Relaxed structures from a DFT study of Mn on Al's site in Al7BN8 (Cm)

They can include metastable forms and reference structures, such as a clean host or a free molecule. Learned potentials proposed many of the starting structures, and made any amorphous part.

A periodic cell (Al41B6MnN48, charge +1, net moment 3 μB), relaxed in DD-RSH-CAM with forces of up to 0.19 eV/Å left:
96
Lattice="9.7657 0 0.0055 4.8829 -9.1373 0.0027 -0.0177 0 -10.5579" pbc="T T T"
Al 4.865 -3.048 -10.554
Al 5.022 -6.071 -10.545
N 12.916 -6.102 -10.53
Al 9.888 -3.054 -10.532
N 8.012 -3.031 -10.532
Mn 7.451 -7.584 -9.68
N 10.405 -7.597 -9.679
Al 12.282 -7.595 -9.654
N 5.539 -7.63 -9.619
Al 2.49 -4.619 -9.643
N 10.366 -4.603 -9.625
N 5.496 -4.542 -9.628
Al 7.368 -4.496 -9.629
N 5.471 -1.551 -9.622
Al 2.469 -1.508 -9.644
Al 7.361 -1.548 -9.644
N 10.364 -1.506 -9.618
N 8.052 -7.254 -8.008
Al 9.907 -7.539 -7.902
Al 4.953 -4.575 -7.853
Al 9.793 -1.575 -7.856
Al 5.01 -7.612 -7.816
N 12.841 -7.502 -7.801
N 3.045 -4.716 -7.799
Al 9.823 -4.559 -7.849
N 7.903 -4.321 -7.786
N 7.892 -1.619 -7.793
Al 4.949 -1.498 -7.842
N 2.992 -1.422 -7.733
N 10.387 -9.09 -7.019
Al 12.245 -9.117 -6.978
N 5.545 -6.079 -6.976
N 10.638 -6.066 -7.005
B 12.245 -6.078 -6.979
Al 7.37 -5.921 -6.969
Al 2.481 -3.127 -6.955
N 10.416 -3.059 -6.981
N 5.688 -3.028 -7.008
B 7.329 -3.007 -7.004
N 0.842 -0.08 -6.968
B 2.308 -0.422 -6.775
N 12.749 -6.104 -5.389
N 7.85 -3.039 -5.395
N 2.946 -0.081 -5.421
Al 4.875 -6.095 -5.265
N 8.017 -6.093 -5.263
Al 9.899 -6.099 -5.261
Al 5.007 -3.057 -5.252
Al 9.745 -3.06 -5.266
Al 4.873 -0.013 -5.298
N 7.992 -0.008 -5.254
N 3.126 -3.079 -5.244
Al 0.088 -0.022 -5.214
N 10.354 -7.655 -4.366
Al 12.244 -7.657 -4.363
N 5.489 -7.605 -4.361
Al 7.359 -7.588 -4.393
Al 2.488 -4.561 -4.351
N 5.496 -4.6 -4.351
Al 7.374 -4.6 -4.363
N 10.374 -4.556 -4.353
N 5.479 -1.501 -4.366
Al 7.36 -1.498 -4.361
Al 2.476 -1.629 -4.317
N 10.367 -1.569 -4.336
Al 4.958 -7.637 -2.578
Al 9.84 -7.612 -2.582
Al 4.957 -4.557 -2.576
Al 9.846 -4.589 -2.577
Al 4.962 -1.546 -2.58
Al 9.832 -1.527 -2.56
N 12.806 -7.757 -2.521
N 7.915 -7.498 -2.543
N 7.923 -4.699 -2.527
N 3.04 -4.454 -2.51
N 3.041 -1.683 -2.515
N 7.918 -1.398 -2.519
B 7.335 -6.086 -1.774
N 5.715 -6.099 -1.747
N 10.443 -6.101 -1.728
Al 12.282 -6.108 -1.697
B 2.457 -3.066 -1.71
N 5.547 -3.05 -1.709
N 10.597 -3.058 -1.724
Al 7.385 -3.047 -1.695
N 0.669 -0.01 -1.72
Al 2.506 -0.024 -1.722
N 5.722 -0.01 -1.748
B 7.35 -0.008 -1.733
N 7.889 -6.012 -0.206
N 2.984 -3.066 -0.105
N 7.892 -0.004 -0.122
Al 9.813 -6.087 -0.014
N 3.165 -0.078 -0.023
Al 0.024 -0.021 -0.008
Al 5.041 -0.018 0.001

A periodic cell (Al41B6MnN48, net moment 4 μB), relaxed in DD-RSH-CAM:
96
Lattice="9.7657 0 0.0055 4.8829 -9.1373 0.0027 -0.0177 0 -10.5579" pbc="T T T"
Al 4.883 -9.127 -10.551
Al 4.999 -6.069 -10.547
N 12.883 -6.095 -10.533
N 8.016 -3.036 -10.538
Al 9.894 -3.038 -10.533
Al 5.02 -0.018 -10.547
Al 2.482 -4.605 -9.65
Al 7.358 -4.519 -9.66
N 5.474 -7.597 -9.612
Mn 7.423 -7.59 -9.609
N 10.329 -7.583 -9.629
Al 12.238 -7.577 -9.638
N 10.364 -4.595 -9.639
N 5.48 -4.534 -9.636
N 5.507 -1.553 -9.629
Al 7.38 -1.554 -9.643
Al 2.498 -1.491 -9.649
N 10.377 -1.488 -9.629
Al 4.952 -4.587 -7.856
Al 9.832 -4.568 -7.859
Al 4.955 -1.522 -7.856
Al 4.947 -7.606 -7.831
Al 9.839 -7.647 -7.83
N 12.79 -7.497 -7.793
N 3.029 -4.713 -7.801
N 7.913 -4.466 -7.81
N 7.922 -1.663 -7.796
Al 9.843 -1.543 -7.85
N 3.036 -1.412 -7.793
N 7.904 -7.807 -7.691
N 5.535 -6.093 -6.983
Al 7.369 -6.103 -6.961
N 10.582 -6.1 -7.01
B 12.215 -6.096 -6.992
Al 2.497 -3.058 -6.983
N 5.707 -3.053 -7.013
N 10.423 -3.059 -6.995
B 7.332 -3.047 -6.996
N 0.816 -0.011 -7.002
B 2.456 -0.013 -6.964
N 5.546 -0.018 -6.985
Al 7.383 -0.014 -6.974
N 12.741 -6.099 -5.399
N 7.861 -3.051 -5.411
N 2.976 -0.025 -5.374
Al 4.873 -6.095 -5.27
Al 9.894 -6.097 -5.251
N 3.133 -3.057 -5.26
Al 5.011 -3.05 -5.258
Al 9.76 -3.053 -5.28
Al 0.129 -0.009 -5.25
Al 4.875 -0.013 -5.27
N 8.017 -0.006 -5.251
N 8.016 -6.095 -5.248
Al 12.259 -7.654 -4.364
N 5.495 -7.594 -4.357
Al 7.377 -7.589 -4.363
N 10.378 -7.647 -4.357
N 5.493 -4.595 -4.36
Al 7.373 -4.6 -4.375
Al 2.494 -4.542 -4.37
N 10.381 -4.547 -4.36
Al 2.49 -1.576 -4.362
N 10.373 -1.559 -4.35
N 5.5 -1.508 -4.354
Al 7.38 -1.494 -4.364
Al 4.966 -7.625 -2.578
Al 9.843 -7.605 -2.579
Al 9.844 -4.576 -2.585
Al 4.958 -4.55 -2.583
Al 4.959 -1.536 -2.577
Al 9.849 -1.508 -2.569
N 12.812 -7.745 -2.518
N 7.925 -7.482 -2.528
N 7.924 -4.676 -2.546
N 3.042 -4.445 -2.525
N 3.039 -1.668 -2.53
N 7.931 -1.388 -2.517
N 5.557 -9.132 -1.709
N 10.612 -9.136 -1.739
B 12.234 -9.133 -1.726
N 5.706 -6.082 -1.748
B 7.344 -6.065 -1.745
N 10.436 -6.09 -1.726
Al 12.275 -6.093 -1.704
B 2.461 -3.046 -1.721
N 5.551 -3.043 -1.712
Al 7.391 -3.038 -1.704
N 10.598 -3.046 -1.732
Al 2.518 -0.005 -1.707
N 7.856 -6.031 -0.218
N 12.758 -9.127 -0.109
N 2.984 -3.061 -0.124
Al 9.769 -6.078 -0.023
Al 4.882 -3.037 0
N 3.198 -0.074 -0.025

A periodic cell (Al41B6MnN48, charge -1, net moment 5 μB), relaxed in DD-RSH-CAM with forces of up to 0.15 eV/Å left:
96
Lattice="9.7657 0 0.0055 4.8829 -9.1373 0.0027 -0.0177 0 -10.5579" pbc="T T T"
Al 4.976 -6.094 -10.535
N 12.86 -6.078 -10.545
N 8.013 -3.024 -10.536
Al 9.888 -3.045 -10.532
Al 5.021 -0.015 -10.542
Al 2.474 -4.606 -9.652
Al 7.371 -4.532 -9.675
Al 2.499 -1.494 -9.66
N 5.295 -7.642 -9.63
Mn 7.387 -7.629 -9.618
N 10.368 -7.59 -9.628
Al 12.276 -7.58 -9.644
N 10.365 -4.592 -9.63
N 5.483 -4.546 -9.639
N 5.506 -1.562 -9.627
Al 7.373 -1.555 -9.645
N 10.377 -1.499 -9.636
Al 4.927 -7.604 -7.85
Al 4.96 -4.592 -7.861
Al 9.832 -4.564 -7.857
Al 4.957 -1.52 -7.858
Al 9.855 -1.53 -7.855
Al 9.84 -7.645 -7.831
N 12.771 -7.484 -7.768
N 3.034 -4.708 -7.803
N 7.914 -4.45 -7.802
N 7.93 -1.651 -7.8
N 3.044 -1.41 -7.798
N 7.969 -7.784 -7.597
N 5.709 -9.133 -7.001
B 7.362 -9.106 -6.952
N 5.542 -6.097 -6.989
Al 7.385 -6.115 -6.958
N 10.586 -6.09 -7.005
B 12.211 -6.103 -6.992
Al 2.503 -3.051 -6.988
N 5.711 -3.055 -7.016
B 7.341 -3.055 -7.004
N 10.428 -3.051 -6.997
N 5.555 -0.025 -6.98
Al 7.384 -0.01 -6.969
N 12.746 -6.097 -5.392
N 7.865 -3.046 -5.412
Al 4.88 -6.096 -5.276
Al 9.889 -6.094 -5.253
N 3.136 -3.057 -5.264
Al 9.764 -3.051 -5.284
Al 5.013 -3.05 -5.261
Al 0.138 -0.003 -5.254
N 2.979 -0.027 -5.344
Al 4.875 -0.01 -5.272
N 8.013 -6.078 -5.23
N 8.024 -0.004 -5.247
Al 12.262 -7.652 -4.361
N 5.497 -7.591 -4.353
Al 7.381 -7.58 -4.351
N 10.38 -7.643 -4.358
N 5.489 -4.593 -4.358
Al 7.369 -4.589 -4.374
Al 2.497 -4.542 -4.373
N 10.384 -4.544 -4.361
Al 2.488 -1.58 -4.362
N 10.371 -1.559 -4.353
N 5.5 -1.508 -4.354
Al 7.379 -1.493 -4.367
Al 4.971 -7.623 -2.571
Al 9.84 -7.606 -2.576
N 7.923 -4.652 -2.561
Al 4.961 -4.555 -2.576
Al 9.838 -4.577 -2.584
Al 4.952 -1.538 -2.575
Al 9.845 -1.513 -2.573
N 12.814 -7.743 -2.52
N 7.928 -7.487 -2.521
N 3.044 -4.449 -2.533
N 3.033 -1.682 -2.54
N 7.928 -1.393 -2.525
N 5.724 -0.002 -1.751
N 5.709 -6.081 -1.736
N 10.437 -6.091 -1.735
Al 12.268 -6.092 -1.708
B 7.36 -6.045 -1.71
B 2.464 -3.049 -1.722
N 5.55 -3.043 -1.712
Al 7.391 -3.035 -1.701
N 10.598 -3.05 -1.732
N 0.67 -0.004 -1.719
Al 2.515 -0.015 -1.705
B 7.341 -0.005 -1.723
N 7.911 -5.952 -0.242
N 2.984 -3.072 -0.128
N 3.217 -0.128 -0.057
N 7.849 -0.013 -0.139
Al 9.767 -6.086 -0.016
Al 4.881 -3.046 0.003
Al 9.751 -0.003 0.001

A periodic cell (Al41B6MnN48, charge -2, net moment 4 μB), relaxed in DD-RSH-CAM with forces of up to 0.14 eV/Å left:
96
Lattice="9.7657 0 0.0055 4.8829 -9.1373 0.0027 -0.0177 0 -10.5579" pbc="T T T"
Al 5 -6.097 -10.541
Al 9.717 -6.095 -10.54
N 12.876 -6.08 -10.543
Al 4.876 -3.054 -10.548
Al 9.883 -3.05 -10.526
N 8.009 -3.05 -10.527
Al 5.014 -0.011 -10.535
Al 2.502 -1.475 -9.651
N 5.331 -7.643 -9.634
N 10.395 -7.606 -9.635
Al 12.288 -7.586 -9.638
Al 2.479 -4.608 -9.646
N 5.496 -4.552 -9.64
Al 7.407 -4.606 -9.632
N 10.374 -4.587 -9.633
N 5.504 -1.562 -9.628
Al 7.374 -1.567 -9.639
N 10.379 -1.502 -9.635
Mn 7.455 -7.493 -9.543
Al 4.956 -7.612 -7.853
Al 9.792 -7.621 -7.853
Al 4.977 -4.585 -7.861
Al 9.787 -4.585 -7.866
Al 4.948 -1.51 -7.855
Al 9.843 -1.541 -7.853
N 12.793 -7.477 -7.764
N 3.045 -4.717 -7.798
N 7.924 -1.61 -7.798
N 3.038 -1.451 -7.793
N 7.885 -4.316 -7.74
N 7.94 -7.89 -7.553
Al 7.424 -6.118 -7.073
Al 12.258 -9.125 -6.969
N 5.558 -6.097 -7.001
N 10.598 -6.093 -7.001
B 12.218 -6.106 -7.001
Al 2.493 -3.077 -6.987
N 10.419 -3.065 -6.994
N 5.691 -3.03 -7.005
B 7.342 -3.026 -6.999
N 0.81 -0.024 -6.991
N 5.546 -0.007 -6.983
B 2.469 -0.02 -6.942
N 12.757 -6.098 -5.391
N 7.859 -3.014 -5.395
Al 4.894 -6.096 -5.292
N 8.012 -6.08 -5.282
Al 9.885 -6.096 -5.262
N 3.123 -3.062 -5.253
Al 9.754 -3.055 -5.281
Al 5.001 -3.041 -5.261
N 2.973 -0.06 -5.326
Al 0.125 -0.011 -5.251
Al 4.867 -0.006 -5.275
N 8.011 0 -5.24
N 5.5 -7.594 -4.367
Al 7.386 -7.587 -4.393
N 10.383 -7.64 -4.358
Al 12.263 -7.644 -4.358
Al 2.498 -4.553 -4.369
N 5.49 -4.589 -4.372
Al 7.373 -4.585 -4.415
N 10.386 -4.551 -4.359
Al 7.374 -1.489 -4.352
Al 2.484 -1.588 -4.338
N 10.367 -1.564 -4.345
N 5.494 -1.503 -4.347
Al 4.97 -7.624 -2.585
Al 9.838 -7.603 -2.577
N 7.928 -7.494 -2.564
Al 4.959 -4.555 -2.589
N 7.922 -4.647 -2.604
Al 9.834 -4.585 -2.581
Al 4.951 -1.537 -2.568
Al 9.843 -1.514 -2.566
N 12.814 -7.743 -2.517
N 3.043 -4.449 -2.528
N 3.032 -1.68 -2.515
N 7.926 -1.394 -2.51
N 5.697 -6.082 -1.763
B 7.357 -6.05 -1.761
Al 7.398 -9.129 -1.691
N 10.433 -6.094 -1.719
Al 12.265 -6.093 -1.699
Al 7.391 -3.056 -1.697
N 10.593 -3.05 -1.728
B 2.464 -3.046 -1.708
N 5.548 -3.048 -1.713
N 0.67 0.001 -1.722
N 5.722 -0.003 -1.744
B 7.344 -0.014 -1.712
N 7.896 -5.952 -0.344
N 2.991 -3.065 -0.125
N 7.864 -0.02 -0.14
N 3.2 -0.075 -0.029
Al 0.003 0 0

A periodic cell (Al41B6MnN48, charge -3, net moment 3 μB), relaxed in DD-RSH-CAM with forces of up to 0.14 eV/Å left:
96
Lattice="9.7657 0 0.0055 4.8829 -9.1373 0.0027 -0.0177 0 -10.5579" pbc="T T T"
Al 5.008 -6.098 -10.519
Al 9.726 -6.105 -10.504
N 12.883 -6.077 -10.544
N 7.995 -3.083 -10.51
Al 9.87 -3.066 -10.52
Al 5.015 -0.005 -10.534
Al 2.497 -1.461 -9.653
N 5.296 -7.664 -9.637
N 10.452 -7.626 -9.649
Al 12.327 -7.596 -9.639
Al 7.359 -4.681 -9.584
Al 2.502 -4.598 -9.644
N 10.408 -4.58 -9.638
N 5.444 -4.523 -9.645
N 5.503 -1.556 -9.629
Al 7.374 -1.584 -9.64
N 10.375 -1.514 -9.637
Mn 7.45 -7.415 -9.509
Al 4.967 -7.599 -7.851
Al 9.774 -7.577 -7.883
Al 4.973 -4.587 -7.857
Al 9.773 -4.625 -7.881
Al 4.944 -1.501 -7.857
Al 9.84 -1.548 -7.853
N 12.805 -7.472 -7.752
N 3.049 -4.715 -7.787
N 7.924 -1.595 -7.8
N 3.035 -1.458 -7.798
N 7.892 -4.273 -7.731
N 7.94 -7.911 -7.555
Al 7.398 -6.108 -7.17
N 10.425 -9.126 -6.995
Al 12.254 -9.113 -6.973
N 5.53 -6.088 -6.968
N 10.641 -6.094 -6.983
B 12.229 -6.108 -6.992
Al 2.487 -3.08 -6.991
N 10.415 -3.079 -6.999
N 5.686 -3.022 -7.003
B 7.344 -3.018 -7.002
N 0.806 -0.028 -6.991
B 2.464 -0.014 -6.95
N 12.764 -6.098 -5.357
N 7.86 -3.01 -5.388
Al 9.748 -9.136 -5.289
Al 4.89 -6.094 -5.271
N 8.007 -6.078 -5.32
Al 9.879 -6.098 -5.274
N 3.118 -3.064 -5.251
Al 9.754 -3.061 -5.288
Al 4.998 -3.039 -5.263
N 2.972 -0.061 -5.328
Al 0.122 -0.012 -5.253
N 12.891 -9.135 -5.234
N 5.501 -7.6 -4.359
Al 7.39 -7.579 -4.412
N 10.378 -7.641 -4.357
Al 12.258 -7.644 -4.351
Al 2.492 -4.553 -4.361
N 5.491 -4.581 -4.363
Al 7.375 -4.593 -4.431
N 10.38 -4.554 -4.356
N 5.489 -1.497 -4.35
Al 7.37 -1.489 -4.353
Al 2.48 -1.585 -4.343
N 10.363 -1.566 -4.346
Al 4.977 -7.624 -2.575
Al 9.839 -7.602 -2.575
N 7.931 -7.498 -2.579
N 7.921 -4.651 -2.615
Al 4.963 -4.557 -2.58
Al 9.832 -4.595 -2.575
Al 4.951 -1.535 -2.571
Al 9.841 -1.521 -2.565
N 12.821 -7.746 -2.515
N 3.046 -4.447 -2.524
N 3.031 -1.676 -2.521
N 7.924 -1.405 -2.512
N 5.702 -6.082 -1.751
B 7.37 -6.047 -1.754
Al 7.405 -9.119 -1.686
N 10.44 -6.099 -1.713
Al 12.267 -6.096 -1.694
Al 7.395 -3.072 -1.684
N 10.588 -3.054 -1.729
B 2.462 -3.039 -1.706
N 5.551 -3.045 -1.717
N 0.675 -0.007 -1.727
N 5.726 -0.007 -1.749
B 7.348 -0.026 -1.707
N 7.925 -5.95 -0.364
N 7.874 -0.042 -0.154
N 2.988 -3.046 -0.14
Al 4.882 -3.035 0.003
N 3.2 -0.058 -0.024
Al 9.772 -0.017 0.001

A periodic cell (Al41B6MnN48, charge -4, net moment 2 μB), relaxed in DD-RSH-CAM with forces of up to 0.14 eV/Å left:
96
Lattice="9.7657 0 0.0055 4.8829 -9.1373 0.0027 -0.0177 0 -10.5579" pbc="T T T"
Al 5.008 -6.098 -10.519
Al 9.728 -6.117 -10.49
N 12.885 -6.107 -10.53
N 7.99 -3.057 -10.494
Al 9.864 -3.064 -10.513
Al 4.878 -3.029 -10.546
Al 5.034 -0.003 -10.539
Al 9.722 -0.017 -10.543
N 10.475 -7.634 -9.652
N 5.308 -7.657 -9.641
Al 12.37 -7.681 -9.596
Al 7.361 -4.678 -9.582
Al 2.503 -4.617 -9.644
N 10.409 -4.58 -9.639
N 5.442 -4.525 -9.638
N 5.515 -1.551 -9.631
Al 2.502 -1.457 -9.65
Al 7.407 -1.505 -9.598
N 10.382 -1.516 -9.638
Mn 7.453 -7.403 -9.501
Al 4.93 -7.611 -7.856
Al 9.79 -7.58 -7.893
Al 9.774 -4.616 -7.879
Al 4.964 -1.503 -7.858
Al 9.801 -1.534 -7.859
N 3.044 -4.679 -7.789
Al 4.961 -4.587 -7.848
N 3.045 -1.451 -7.793
N 12.793 -7.352 -7.689
N 7.891 -4.329 -7.715
N 7.896 -1.734 -7.718
N 7.955 -7.909 -7.544
Al 7.387 -6.127 -7.16
Al 12.291 -9.113 -7.082
N 10.444 -9.126 -7.004
N 5.523 -6.096 -6.968
N 10.619 -6.073 -6.975
B 12.224 -6.072 -6.982
Al 2.484 -3.064 -6.989
B 7.359 -3.053 -6.994
N 10.413 -3.064 -6.998
N 5.675 -3.042 -6.994
N 0.819 -0.028 -6.988
B 2.471 -0.014 -6.952
N 7.859 -3.04 -5.367
Al 9.763 -9.135 -5.303
N 12.887 -9.136 -5.279
Al 4.883 -6.093 -5.271
N 7.996 -6.084 -5.304
Al 9.869 -6.089 -5.271
N 12.76 -6.068 -5.336
Al 9.749 -3.06 -5.287
Al 4.991 -3.048 -5.263
N 2.984 -0.064 -5.322
Al 0.114 -0.01 -5.262
N 3.11 -3.058 -5.242
N 5.503 -7.601 -4.362
Al 7.389 -7.588 -4.409
N 10.378 -7.635 -4.369
Al 12.261 -7.64 -4.389
N 5.485 -4.585 -4.351
Al 7.369 -4.598 -4.415
N 5.489 -1.501 -4.365
Al 7.373 -1.494 -4.39
Al 2.486 -4.545 -4.344
N 10.374 -4.549 -4.343
Al 2.483 -1.579 -4.336
N 10.368 -1.562 -4.35
N 12.817 -7.737 -2.56
Al 4.97 -7.627 -2.581
Al 9.839 -7.6 -2.585
N 7.931 -7.498 -2.58
N 7.916 -4.652 -2.602
Al 4.955 -4.554 -2.571
Al 9.827 -4.594 -2.563
Al 4.95 -1.535 -2.584
Al 9.839 -1.516 -2.57
N 7.924 -1.417 -2.558
N 3.037 -4.443 -2.506
N 3.031 -1.676 -2.515
N 5.699 -6.082 -1.756
B 7.372 -6.036 -1.754
N 5.712 -0.007 -1.776
B 7.351 -0.029 -1.758
Al 7.402 -9.118 -1.68
N 10.438 -6.102 -1.712
Al 12.268 -6.115 -1.681
Al 7.395 -3.054 -1.676
N 10.585 -3.051 -1.723
B 2.466 -3.046 -1.692
N 5.549 -3.04 -1.716
N 0.673 -0.005 -1.722
N 7.928 -5.941 -0.368
N 7.868 -0.048 -0.287
N 2.995 -3.05 -0.131
N 3.209 -0.055 -0.023

A periodic cell (Al41B6MnN48, charge -4, net moment 4 μB), relaxed in DD-RSH-CAM with forces of up to 0.13 eV/Å left:
96
Lattice="9.7657 0 0.0055 4.8829 -9.1373 0.0027 -0.0177 0 -10.5579" pbc="T T T"
Al 5.005 -6.098 -10.517
Al 9.729 -6.115 -10.491
N 12.883 -6.107 -10.53
N 7.988 -3.054 -10.494
Al 9.862 -3.063 -10.512
Al 4.877 -3.029 -10.546
Al 5.032 -0.003 -10.539
Al 9.723 -0.017 -10.547
N 10.471 -7.632 -9.651
Al 2.5 -1.458 -9.65
N 5.301 -7.659 -9.639
Al 12.366 -7.683 -9.595
Al 7.361 -4.677 -9.583
Al 2.502 -4.616 -9.643
N 10.407 -4.579 -9.638
N 5.441 -4.525 -9.638
N 5.513 -1.55 -9.63
Al 7.405 -1.501 -9.597
N 10.378 -1.515 -9.636
Mn 7.453 -7.407 -9.502
Al 4.934 -7.608 -7.854
Al 9.789 -7.579 -7.892
Al 9.775 -4.619 -7.879
Al 4.962 -1.503 -7.858
Al 9.804 -1.539 -7.856
N 3.046 -4.68 -7.789
Al 4.963 -4.586 -7.848
N 3.043 -1.451 -7.793
N 12.796 -7.354 -7.688
N 7.895 -4.326 -7.719
N 7.9 -1.735 -7.719
N 7.953 -7.91 -7.543
Al 7.391 -6.126 -7.162
Al 12.288 -9.113 -7.085
N 10.442 -9.126 -7.005
N 5.526 -6.094 -6.968
N 10.622 -6.075 -6.975
B 12.229 -6.074 -6.982
Al 2.485 -3.065 -6.988
B 7.361 -3.05 -6.994
N 10.415 -3.068 -6.997
N 5.675 -3.04 -6.994
N 0.815 -0.03 -6.988
B 2.47 -0.016 -6.953
N 7.859 -3.04 -5.367
Al 9.762 -9.135 -5.303
N 12.886 -9.136 -5.281
Al 4.884 -6.092 -5.27
N 7.997 -6.084 -5.304
Al 9.87 -6.09 -5.272
N 12.761 -6.068 -5.336
Al 9.749 -3.061 -5.287
Al 4.991 -3.048 -5.263
N 2.983 -0.064 -5.323
Al 0.112 -0.011 -5.262
N 3.111 -3.059 -5.242
N 5.504 -7.602 -4.363
Al 7.389 -7.588 -4.41
N 10.378 -7.636 -4.37
Al 12.261 -7.64 -4.389
N 5.485 -4.585 -4.35
Al 7.369 -4.598 -4.415
N 10.368 -1.563 -4.35
N 5.49 -1.501 -4.365
Al 7.373 -1.494 -4.39
Al 2.487 -4.546 -4.344
N 10.374 -4.549 -4.343
Al 2.483 -1.579 -4.336
N 12.818 -7.736 -2.561
Al 4.97 -7.626 -2.582
Al 9.839 -7.6 -2.585
N 7.931 -7.498 -2.58
N 7.916 -4.651 -2.602
Al 4.955 -4.554 -2.57
Al 9.827 -4.594 -2.563
Al 4.95 -1.535 -2.584
Al 9.838 -1.517 -2.571
N 7.924 -1.416 -2.558
N 3.037 -4.443 -2.506
N 3.031 -1.676 -2.515
N 5.699 -6.082 -1.754
B 7.372 -6.035 -1.753
N 5.712 -0.007 -1.775
B 7.352 -0.028 -1.757
Al 7.403 -9.118 -1.682
N 10.439 -6.102 -1.713
Al 12.268 -6.115 -1.681
Al 7.395 -3.053 -1.676
N 10.585 -3.051 -1.723
B 2.466 -3.046 -1.692
N 5.549 -3.039 -1.716
N 0.674 -0.005 -1.724
N 7.93 -5.94 -0.368
N 7.869 -0.047 -0.289
N 2.995 -3.049 -0.13
N 3.208 -0.056 -0.024

A periodic cell (Al41B6MnN48, charge -4, net moment 4 μB), relaxed in DD-RSH-CAM with forces of up to 0.11 eV/Å left:
96
Lattice="9.7657 0 0.0055 4.8829 -9.1373 0.0027 -0.0177 0 -10.5579" pbc="T T T"
Al 4.999 -6.097 -10.54
Al 9.693 -6.096 -10.476
N 12.878 -6.111 -10.522
Al 4.905 -3.054 -10.536
Al 9.881 -3.052 -10.514
N 8.008 -3.031 -10.502
Al 5.036 -0.013 -10.54
Al 9.718 -0.006 -10.542
Al 12.329 -7.676 -9.584
N 5.322 -7.642 -9.64
N 10.422 -7.623 -9.642
Mn 7.431 -7.523 -9.564
Al 2.498 -4.621 -9.631
N 5.51 -4.559 -9.639
Al 7.443 -4.635 -9.585
N 10.409 -4.569 -9.639
N 5.516 -1.559 -9.626
Al 2.503 -1.486 -9.647
Al 7.408 -1.486 -9.588
N 10.382 -1.506 -9.636
Al 4.94 -7.623 -7.851
Al 9.738 -7.54 -7.878
Al 9.715 -4.661 -7.888
Al 5 -4.579 -7.851
Al 9.797 -1.552 -7.853
Al 4.947 -1.488 -7.853
N 3.072 -4.682 -7.791
N 3.033 -1.471 -7.794
N 12.806 -7.351 -7.689
N 7.832 -4.257 -7.684
N 7.888 -1.697 -7.708
N 7.898 -7.954 -7.554
Al 7.483 -6.12 -7.153
Al 12.271 -9.092 -7.073
N 10.421 -9.103 -7.007
N 5.588 -6.104 -7.008
N 10.654 -6.069 -6.965
B 12.245 -6.072 -6.978
Al 2.472 -3.084 -6.991
N 10.397 -3.091 -7.006
N 5.656 -3.014 -6.987
B 7.338 -2.998 -6.975
N 0.8 -0.05 -6.982
B 2.454 -0.047 -6.939
N 7.857 -3.018 -5.353
Al 9.762 -9.129 -5.297
N 12.88 -9.126 -5.274
Al 4.916 -6.094 -5.303
N 8.019 -6.084 -5.294
Al 9.892 -6.087 -5.268
N 12.79 -6.067 -5.339
Al 9.748 -3.063 -5.29
Al 4.983 -3.038 -5.261
N 2.981 -0.074 -5.316
Al 0.105 -0.016 -5.26
N 3.105 -3.064 -5.242
N 5.507 -7.602 -4.374
Al 7.394 -7.593 -4.415
N 10.384 -7.632 -4.359
Al 12.265 -7.631 -4.387
N 5.493 -4.584 -4.368
Al 7.377 -4.59 -4.421
N 5.485 -1.497 -4.357
Al 7.368 -1.481 -4.381
Al 2.495 -4.551 -4.344
N 10.384 -4.548 -4.338
Al 2.478 -1.587 -4.336
N 10.365 -1.565 -4.347
N 12.816 -7.728 -2.559
Al 4.967 -7.625 -2.592
Al 9.835 -7.6 -2.579
N 7.927 -7.507 -2.585
Al 4.956 -4.554 -2.587
N 7.917 -4.645 -2.604
Al 9.831 -4.592 -2.562
Al 4.951 -1.536 -2.578
Al 9.838 -1.517 -2.569
N 7.923 -1.407 -2.553
N 3.04 -4.447 -2.504
N 3.033 -1.688 -2.516
N 5.687 -6.08 -1.773
B 7.361 -6.027 -1.771
N 5.712 -0.006 -1.772
B 7.352 -0.023 -1.755
Al 7.401 -9.131 -1.697
N 10.425 -6.1 -1.697
Al 12.259 -6.114 -1.675
B 2.474 -3.055 -1.692
N 5.553 -3.046 -1.716
Al 7.399 -3.046 -1.68
N 10.59 -3.049 -1.722
N 0.672 -0.002 -1.724
N 7.881 -5.957 -0.376
N 7.859 -0.027 -0.286
N 3.013 -3.07 -0.128
N 3.214 -0.098 -0.043
